## Mo2FeCoIr4 (#47), (1+1) SL
MACE-MPA-0 (machine-learned potential) results
shear modulus (VRH average): 183.4 GPa
E_Hill: 458.7 GPa
isotropic Poisson ratio (VRH): 0.251
longitudinal wave speed c_L in a polycrystal: 5.842 km s⁻¹
transverse acoustic velocity v_T in polycrystalline form: 3.370 km s⁻¹
Θ_D (elastic): 464.1 K

## KCuC2 (#131)
r2SCAN results
median photon energy of the optical transitions: 4.262 eV

## TaNbS4 (#164), (2+2) SL
MN15-L results
N(E) within ~0.4 eV of E_F: 0.485 states/eV per atom

## CaNiSnGe2 (I4mm)
PBEsol results
average volume per atom: 19.7 A^3/atom

## Fe2Co2PtNi (#183), (1+1) SL
LDA results
net magnetization: 1.37 μ_B/atom

## CsNaZn2AsP (#99), (1+1) SL
r2SCAN0 results
theoretical VBM–CBM gap: 1.84 eV

## KBiSTe (#11)
LDA results
remark: doubtful: it includes the strain energy of another functional's geometry
enthalpy of formation: -0.74 eV per atom

## rock-salt KCl (#225)
r2SCAN+D4 results
theoretical VBM–CBM gap: 5.87 eV
expt.: band gap 8.4 eV (direct)

## BaZrAs2 (#194)
r2SCAN results
enthalpy of formation: -1.34 eV per atom

## SnCdTe2 (#186)
LDA results
average volume per atom: 34.2 A^3/atom

## CrHfC2 (#141)
PBEsol results
N(E) within ~0.4 eV of E_F: 0.644 states/eV per atom
spin polarisation near the Fermi level: 49.68 %
max. atomic spin moment m_s: 1.504 μ_B
magnetocrystalline anisotropy energy (MAE, easy axis positive): -0.007 meV/atom
MAE per unit volume (positive for easy-axis anisotropy): -0.100 MJ/m³
local orbital moment on the most magnetic species: -0.001 μ_B

## CdHgC2N4 (#166), (1+1) SL
r2SCAN results
remark: doubtful
directionally averaged hole effective mass (harmonic mean): 0.795 m_e